DFT results

[r2SCAN+rVV10] Pca2_1 ZrO₂ (101) slab in vacuum (8 cation layers), polar axis c, with 1 H2O taken up on each face per 37 Å² cell (remark: not checked against measurements; it may have no barrier to the lower form; sensitive to the arrangement of H; only metastable): E_vac(P+ face) − E_vac(P− face) = -1.61 eV